{"compound": "Mo2Re2ZnAl", "space_group": "Cm", "method": "PBEsol", "density of electronic states g(E) within roughly 0.2 eV on either side of the Fermi level [states/eV per atom]": 0.555}
{"compound": "Ti4ZnSnN2", "space_group": "P-6m2", "system": "-1% biaxial strain in the (0001) plane", "method": "LDA", "density of electronic states g(E) within roughly 0.2 eV on either side of the Fermi level [states/eV per atom]": 0.544, "E_strain [meV/atom]": 2.918, "⟨σ_∥⟩ (tension positive) [GPa]": -3.003}